## SiHI2* → SiHI* + I* on Mo(321)
harmonic transition-state theory on RPBE//rev-vdW-DF2 results
remark: no saddle, as the path falls straight to the products; a reactant or product has no intact minimum; further bonds break past the saddle
lg(k_rev/s⁻¹) at 300 °C, site-normalised, unit coverages: 9.6

## formation of HCHO* and an adsorbed hydrogen atom from CH2OH* on silicon-terminated C49-type TiSi2(021) (Miller indices for a < c < b)
harmonic transition-state theory on r2SCAN+rVV10//rev-vdW-DF2 results
remark: the same calculation in rev-vdW-DF2 missed its lab check on barriers; the surface itself rearranges
lg(k_rev/s⁻¹) at 300 °C, site-normalised, unit coverages: 2.8

## the reaction Cu(C2H5)* → Cu* + C2H5* on Al-terminated θ-CuAl2(001)
harmonic transition-state theory on r2SCAN+rVV10//rev-vdW-DF2 results
remark: the same calculation in rev-vdW-DF2 missed its lab check on barriers; the surface itself rearranges
lg(k_rev/s⁻¹) at 300 °C, site-normalised, unit coverages: 6.5

## C2H6* → 2 CH3* on Al/Co-terminated CoAl(110)
harmonic transition-state theory on RPBE//rev-vdW-DF2 results
remark: only an estimate, as no saddle converged
lg(k_rev/s⁻¹) at 300 °C, site-normalised, unit coverages: -8.1
log10 of the reactive sticking probability at 300 °C: -27.5

## Langmuir–Hinshelwood step RuCl(CO)3* + AlH3Cl* → RuHCl(CO)3* + AlH2Cl* on Ru(0001)
harmonic transition-state theory on RPBE//rev-vdW-DF2 results
remark: a ligand is bound by another atom than usual; only an estimate, as no saddle converged
lg(k_rev/s⁻¹) at 300 °C, site-normalised, unit coverages: 9.4

## the reaction AlH2(EtCp)* → AlH2* + (EtCp)* on Al/Ir-terminated IrAl(110)
harmonic transition-state theory on r2SCAN+rVV10//rev-vdW-DF2 results
remark: the same calculation in rev-vdW-DF2 missed its lab check on barriers; a bond is so stretched that an adsorbate may be little more than its pieces; the path may rise further; only an estimate, as no saddle converged
lg(k_rev/s⁻¹) at 300 °C, site-normalised, unit coverages: 5.8

## splitting of Nb(CH3)2Cl* into Nb(CH3)Cl* and CH3* on the NbSi2(10-12) surface with silicon as the outermost layer
harmonic transition-state theory on r2SCAN+rVV10//rev-vdW-DF2 results
remark: the same calculation in rev-vdW-DF2 missed its lab check on barriers
lg(k_rev/s⁻¹) at 300 °C, site-normalised, unit coverages: 1.6

## the reaction WF6* + BH2* → WF5* + BH2F* on W(110)
harmonic transition-state theory on rev-vdW-DF2 results
remark: this method missed its lab check on barriers; the path may rise further; only an estimate, as no saddle converged; further bonds break past the saddle
lg(k_rev/s⁻¹) at 300 °C, site-normalised, unit coverages: -5.3

## Br transfer to the surface (MoO2Br2* → MoO2Br* + Br*) on the Si-terminated (112) slab of tetragonal MoSi2 with a preadsorbed O layer of 12.1 atoms nm⁻², 1.24 nm² cell
harmonic transition-state theory on optB88-vdW//rev-vdW-DF2 results
remark: the same calculation in rev-vdW-DF2 missed its lab check on clean surfaces' barriers; the surface itself rearranges; the layer has a lower arrangement that the search missed; the layer rearranges into a higher form than its reference, and a lower one may exist; may include a further rebuilding of the surface
lg(k_rev/s⁻¹) at 300 °C, site-normalised, unit coverages: -7.2

## step Si3H8* + F* → SiH3SiH2SiH2* + HF* on the Ru/Si-terminated (110) facet of RuSi in the CsCl structure
harmonic transition-state theory on RPBE//rev-vdW-DF2 results
remark: an adsorbate has partly split
lg(k_rev/s⁻¹) at 300 °C, site-normalised, unit coverages: 6.3

## TaI* + H* → Ta* + HI* on an Al-terminated Al3Ta(110) slab
harmonic transition-state theory on rev-vdW-DF2 results
remark: this method missed its lab check on barriers
lg(k_rev/s⁻¹) at 300 °C, site-normalised, unit coverages: 12.7

## reaction Ir(CH2CHCH2)(CO)3* + H* → Ir(CO)3* + CH3CHCH2* on the Ir(111) surface
harmonic transition-state theory on r2SCAN+rVV10//rev-vdW-DF2 results
remark: the same calculation in rev-vdW-DF2 missed its lab check on barriers; the saddle is only one stage's, and another may be higher; a lower path, on which other bonds change too, may exist; the barrier may be far too high, as the path may not begin at the reactant's lowest pose; DFT didn't follow the whole path
lg(k_rev/s⁻¹) at 300 °C, site-normalised, unit coverages: -3.2

## hydrogen abstraction from N2H4* by acac*, yielding NH2NH* and Hacac*, on Cu(111), Hacac: acetylacetone (enol), acac: acetylacetonate
harmonic transition-state theory on RPBE//rev-vdW-DF2 results
lg(k_rev/s⁻¹) at 300 °C, site-normalised, unit coverages: 9.5

## P2* → 2 P* on the Si-terminated (110) surface of Mo3Si
harmonic transition-state theory on optB88-vdW//rev-vdW-DF2 results
remark: the same calculation in rev-vdW-DF2 missed its lab check on barriers
lg(k_rev/s⁻¹) at 300 °C, site-normalised, unit coverages: 8.3

## reaction AlH(CH3)2Cl* + Ti(CH3)Cl2* → Al(CH3)2Cl* + TiH(CH3)Cl2* on the Al-terminated Al3Ti(110) surface
harmonic transition-state theory on optB88-vdW//rev-vdW-DF2 results
remark: the same calculation in rev-vdW-DF2 missed its lab check on barriers; an adsorbate has partly split; the program warned about an electronic state; only an estimate, as no saddle converged
lg(k_rev/s⁻¹) at 300 °C, site-normalised, unit coverages: 1.4

## adsorbed RuCl4 + adsorbed Al → adsorbed RuCl3 + adsorbed AlCl on Al-terminated RuAl(100)
harmonic transition-state theory on RPBE//rev-vdW-DF2 results
remark: a bond is so stretched that an adsorbate may be little more than its pieces; the saddle is only one stage's, and another may be higher; DFT didn't follow the whole path
lg(k_rev/s⁻¹) at 300 °C, site-normalised, unit coverages: 3.8